| Crystal | Space group | Case | Functional | Computed band gap [eV] |
|---|---|---|---|---|
| cubic K₃SeO₄F | P4̄3m, #215 | in the K₃TeO₄F lattice | HSE06 | 5.95 |
| tetragonal NiFe₂B₂ | P4/mbm, #127 | - | PBEsol | 0.00 |